{"formula": "Mo", "sg": "No. 229", "case": "interstitial N-N pair, 108-site supercell, N–N distance 3.07 Å, 2 shared host neighbors, each N coordinated by 6 Mo", "xc": "RPBE on rescaled r²SCAN geometries", "remark": "not checked against measurements; the interaction reaches far, so further shells and periodic images may matter", "Eb (positive if bound) [eV]": 0.196}
{"formula": "a free-standing (11-20) film of 8 cation layers cut from hexagonal (P-3m1) La2O3", "case": "indexed on a 3.9 × 3.9 × 6.1 Å cell, with 4 H2O taken up on each face per 41 Å² cell", "xc": "r²SCAN+rVV10", "remark": "not checked against measurements", "surface stress f along the 6.08 Å cell axis (f > 0 for tension) [N/m]": -1.01, "τ⊥ (surface stress normal to the 6.08 Å cell edge, tension positive) [N/m]": 0.11, "abs. shear surface stress (along the 6.08 Å cell axis) [N/m]": 0.08}
{"formula": "wz-Al0.75Sc0.25N with O impurities on 6.25% of anion lattice sites, compensated by vacancies on 2.08% of cation lattice sites", "case": "(0001) layer, +1% biaxial strain, one quasi-random Al35Sc12N45O3 structure, lowest polarization-inversion path found with no constraint on the path, 48 formula units", "xc": "HSE06 on r²SCAN+rVV10 geometries", "remark": "not checked against measurements", "polarisation switching barrier [meV per formula unit]": 61.5}
{"formula": "amorphous indium-gallium oxide (1:5 In:Ga)", "case": "O atom (bonded to 1 In and 2 Ga; 3.04 Å from the defect) at an O vacancy (charge 0; the missing O was bonded to 1 In and 2 Ga; nearest metals Ga at 1.4 Å, In at 1.7 Å, Ga at 2.6 Å, Ga at 3.5 Å and Ga at 3.5 Å)", "xc": "DFT (r2SCAN)", "remark": "not checked against measurements; a learned potential made the glass; includes a lasting rearrangement of the glass; with the core hole its sign may differ", "ΔEB(O 1s, initial state) with respect to the pristine-film O average [eV]": -0.34, "defect-induced initial-state shift in the O 1s binding energy of the same atom [eV]": -0.25}